Simulation summary

Formula & Space group & System & Theory & Remark & Result \\
\hline
AgCrF5 & No. 71 & spins ferromagnetic & GGA-PBEsol & - & calculated band gap 0.00 eV \\
ScPtNiCu & No. 47 & - & GGA-PBEsol & - & lowest optical phonon at the zone centre (negative if imaginary) 146.9 cm⁻¹ \\
Sr2ZnN2O8 & No. 12 & - & HSE & - & calculated smallest direct gap 5.444 eV \\
CsKTeSe & No. 156 & - & RPA@r2SCAN & - & energy of formation -1.11 eV per atom \\
NbSn3S5Se3 & No. 8 & at 2 GPa & MS1 & - & density of states within about 0.4 eV of the Fermi level 0.295 states/eV per atom \\
Cr3Fe & No. 223 & - & HSE & doubtful & lowest optical phonon at the zone centre (negative if imaginary) -76.56 cm⁻¹ \\
calcium peroxide & No. 205 & - & HSE & - & calculated band gap 5.76 eV \\
MnFe6 & No. 12 & +1% uniaxial strain along [010] & GGA-PBEsol & not the ground state; doubtful & lattice constant a 10.50 Å; lattice constant b 2.436 Å; lattice constant c 5.920 Å; density 9.214 g/cm³; mean distance to the nearest neighbour 2.410 Å; shortest distance from Fe to its first shell of neighbours 2.404 Å \\
Nb6AlPb & Pm-3 & - & r²SCAN & - & volume 18.3 Å³ per atom \\
GeSeTe & - & sheet, +1% biaxial strain in its plane & GGA-PBEsol & - & density of states within about 0.2 eV of the Fermi level 0.522 states/eV per atom; energy relative to the unstrained cell 1.776 meV/atom; mean in-plane stress, positive in tension 0.864 N/m \\
Ca2Au10AlGa & P-4m2 & - & GGA-PBEsol & - & calculated band gap 0.00 eV \\
Ru2BiO6 & No. 162 & +3% biaxial strain in the (0001) plane & r²SCAN & - & volume 12.7 Å³ per atom \\
ordered Cs0.5Li0.5O & No. 15 & - & GGA-PBEsol & - & volume 19.3 Å³ per atom \\
chromium(II) oxide & No. 131 & - & r²SCAN & - & net moment 0.00 μB per atom \\
CoTi2VO6 & R3 & - & r²SCAN & - & net moment 0.00 μB per atom \\
WTiIr2O8 & No. 35 & +1% biaxial strain in the (100) plane & r²SCAN & - & longest distance from O to its first shell of neighbours 2.121 Å; strain normal to the (100) plane -0.481 % \\